First-principles data

crystal & symmetry & case & theory & result \\
\hline
Nb$_{2}$Ti$_{2}$CN$_{3}$ & #44 & - & PET-OMat-S (machine-learned potential) & formation energy per atom -1.21 eV per atom \\
La$_{6}$Sb$_{3}$Se$_{2}$S & #12 & ε_[010] = -3%, uniaxial & DFT (r2SCAN) & longest La–X distance (X = first-shell neighbor) 3.230 Å; mean transverse normal strain 0.309 % \\